DFT results

## Ga$_{2}$AlNAs$_{2}$ (P3m1), ε$_{biax}$ = +1.5% in the (0001) plane, all other strains zero
DFT-PBE results
mean distance to the closest neighbouring atom: 2.224 Å
shortest As nearest-neighbour distance: 2.420 Å
maximum distance from As to its first-shell neighbors: 2.489 Å

## ordered PtS$_{1.5}$Se$_{0.5}$, 2D slab
DFT-PBEsol results
mean distance to the closest neighbouring atom: 2.391 Å
out-of-plane distance between the outermost atoms: 2.593 Å
a: 3.570 Å
lattice parameter b: 6.185 Å
⟨d$_{NN}$⟩ (Pt site, 6-fold coordination): 2.406 Å

## SnSSe (P3m1), uniaxially strained by +2.4% along [1-100], zero transverse strain
PBE+D3(BJ) results
mean distance to the closest neighbouring atom: 2.655 Å
shortest S nearest-neighbour distance: 2.607 Å
maximum distance from S to its first-shell neighbors: 2.650 Å

## Au3Ag2Sn (C2/m), on the lattice of Au3In2Sn
DFT-PBEsol results
mean distance to the closest neighbouring atom: 2.746 Å
⟨d$_{NN}$⟩ (Ag site, 9-fold coordination): 2.974 Å

## δ′-LiAl$_{3}$ (Pm-3m), +4.5% shear deformation between [001] and [110]
DFT-PBE results
mean distance to the closest neighbouring atom: 2.804 Å
shortest Al nearest-neighbour distance: 2.804 Å
maximum distance from Al to its first-shell neighbors: 2.895 Å

## SrCa3Zn2N4 (Amm2), +1.5% biaxial strain in the (001) plane, other dimensions held
DFT-r2SCAN results
mean distance to the closest neighbouring atom: 2.069 Å
shortest Sr nearest-neighbour distance: 2.517 Å
maximum distance from Sr to its first-shell neighbors: 2.633 Å

## HfSi$_{3}$O$_{8}$ (R3m), constrained to the GeSi$_{3}$O$_{8}$ lattice
DFT-PBEsol results
mean distance to the closest neighbouring atom: 1.599 Å

## ordered Ga$_{1.5}$Al$_{0.5}$NP (Cm), +0.75% shear deformation between [010] and [100]
DFT-PBEsol results
mean distance to the closest neighbouring atom: 2.046 Å
shortest N nearest-neighbour distance: 1.877 Å
maximum distance from N to its first-shell neighbors: 2.109 Å

## monoclinic CoGe, +3% shear deformation between [010] and [100]
DFT-PBE results
mean distance to the closest neighbouring atom: 2.382 Å
shortest Co nearest-neighbour distance: 2.357 Å
maximum distance from Co to its first-shell neighbors: 2.749 Å

## L11 NiCu (R-3m), -2.4% uniaxial strain along [1-100], other dimensions held
DFT (LDA) results
mean distance to the closest neighbouring atom: 2.397 Å
shortest Cu nearest-neighbour distance: 2.397 Å
maximum distance from Cu to its first-shell neighbors: 2.448 Å

## GaSBr, 2D slab, constrained to the CrSBr lattice
DFT-PBEsol results
mean distance to the closest neighbouring atom: 2.424 Å
out-of-plane distance between the outermost atoms: 5.808 Å
⟨d$_{NN}$⟩ (Ga site, 6-fold coordination): 2.449 Å

## Ba$_{4}$HfO$_{6}$ (R-3c), ε$_{biax}$ = +1% in the (0001) plane, all other strains zero
DFT-PBE results
mean distance to the closest neighbouring atom: 2.376 Å
shortest O nearest-neighbour distance: 2.137 Å
maximum distance from O to its first-shell neighbors: 2.137 Å